Calculated properties

r2SCAN+rVV10 with HSE06 band edges predicts that Fm-3m Ir(110) on Pnma YScO3(100) (remark: this method failed a lab check: a barrier's change between two metals on one substrate) has an n-SBH of 3.15 eV and a p-SBH of 3.15 eV.

r2SCAN+rVV10 gives V5Se8 (C2/m, no. 12) a work of adhesion to the MgO(001) surface from r2SCAN with the rVV10 van der Waals correction of 0.53 J m⁻², a r2SCAN+rVV10 interface energy with MgO(001) of 1.29 J m⁻² and a r2SCAN+rVV10 wetting ratio with MgO(001) of 0.48.

r2SCAN+rVV10 gives Fm-3m Au(111) on F-43m CdSe(111)A, fit 4 (remark: this method failed a lab check: work of separation) a work of separation of 1.03 J m⁻².

r2SCAN+rVV10 gives Se (10-10)/Si2N2O (010) a work of separation of 0.673 J m⁻², a minimum distance across the interface d_min of 2.53 Å and an interface dipole Δ of -1.25 eV.

r2SCAN+rVV10 predicts that Cu (100)/RbTmO2 (10-14), lattice match 3 has a minimum distance across the interface d_min of 2.01 Å and an interface dipole Δ of 2.88 eV.

r2SCAN+rVV10 predicts that MoO3 (100)/SrTe (100) has a work of separation of 0.590 J m⁻², a minimum distance across the interface d_min of 2.48 Å and an interface dipole Δ of 2.49 eV.

r2SCAN+rVV10 with HSE06 band edges predicts that Al (111) on a LiF (001) substrate has an n-SBH of 5.05 eV.

HSE06 with r2SCAN's spin-orbit shift predicts that a bilayer with MoSe2 on top of ZrSeS has a calculated band gap of ZrSeS of 1.38 eV and a calculated band gap of MoSe2 of 1.79 eV.

r2SCAN+rVV10 with HSE06 band edges gives a bilayer with InOCl on top of SnS (remark: this method failed a lab check: barrier for holes) a VBO (SnS relative to InOCl) of 3.57 eV.

r2SCAN+rVV10 gives CsPbCl3 (100)/ZnGa2Se4 (100) a work of separation of 0.204 J m⁻², a minimum distance across the interface d_min of 3.32 Å and an interface dipole Δ of 0.0935 eV.

r2SCAN+rVV10 with HSE06 band edges predicts that LiBr (100) deposited on GaSb (100) has a VBO (LiBr relative to GaSb) of -3.31 eV and a CBO (LiBr relative to GaSb) of 2.20 eV.

r2SCAN+rVV10 predicts that Fm-3m MgO(100) on Fm-3m BaO(100) has a work of separation of 0.470 J m⁻², a minimum distance across the interface d_min of 2.13 Å and an interface dipole Δ of 1.06 eV.

r2SCAN predicts that In2AsP (001) covered by Zr5Si3 has an interfacial energy γ of -0.197 J m⁻².

r2SCAN+rVV10 predicts that Fm-3m HoTe(100) on I-4 ZnIn2Te4(100), fit 3 has a minimum distance across the interface d_min of 3.09 Å and an interface dipole Δ of -1.26 eV.

r2SCAN+rVV10 with HSE06 band edges predicts that Sr2Si (100) deposited on hexagonal MoTe2 (0001) has a VBO (Sr2Si relative to MoTe2) of 0.804 eV and a CBO (Sr2Si relative to MoTe2) of 0.387 eV.

r2SCAN+rVV10 gives P4/nmm SnO(001) on I41/a SrMoO4(001) a work of separation of 0.447 J m⁻², a minimum distance across the interface d_min of 3.15 Å and an interface dipole Δ of -0.0856 eV.